1. CoAl [Pm-3m], free-standing 1.4 nm thick (110) film, 7 atomic layers, 300 K, current along [1-10]: RPBE on rescaled PBEsol geometries (remark: not checked against measurements) ballistic conductance per width 6.90 G₀/nm, ballistic conductance per cross-sectional area 0.376 ×10¹⁵ S/m², ratio to the bulk's ballistic conductance per area 0.898, ratio to the bulk's conductivity (at the same constant relaxation time) 0.765
2. tungsten silicide [I4/mmm, No. 139], suspended (001)-oriented film, 0.39 nm in thickness,, 3-atomic-layer slab, both surfaces Si-terminated, unrelaxed spacing of 1.29 Å to the subsurface W layer, T = 300 K, transport along [110]: PBEsol + non-self-consistent spin-orbit coupling on rescaled r2SCAN geometries (remark: not checked against measurements; a lower magnetic state may have been missed) ballistic conductance per width 5.79 G₀/nm, ballistic conductance per cross-sectional area 1.15 ×10¹⁵ S/m², ratio to the bulk's ballistic conductance per area 8.72, ratio to the bulk's conductivity (at the same constant relaxation time) 6.29
3. dimolybdenum nitride [I41/amd, No. 141], suspended (100)-oriented film, 0.64 nm in thickness,, [001] transport, 3 ML slab, 300 K: PBEsol + non-self-consistent spin-orbit coupling on rescaled r2SCAN geometries (remark: not checked against measurements) ballistic conductance per width 4.85 G₀/nm, ballistic conductance per cross-sectional area 0.593 ×10¹⁵ S/m², ratio to the bulk's ballistic conductance per area 0.675, ratio to the bulk's conductivity (at the same constant relaxation time) 0.404
4. molybdenum monophosphide [P-6m2, No. 187], suspended (0001)-oriented film, 3.02 nm in thickness,, 19 atomic layers, Mo-terminated on both sides, T = 300 K, transport along [11-20]: RPBE on rescaled r2SCAN geometries (remark: not checked against measurements) ballistic conductance per width (Fermi level shifted by -0.2 eV) 22.6 G₀/nm, ballistic conductance per width (Fermi level shifted by -0.1 eV) 23.6 G₀/nm, ballistic conductance per width (Fermi level shifted by +0.1 eV) 20.9 G₀/nm, ballistic conductance per width (Fermi level shifted by +0.2 eV) 20.6 G₀/nm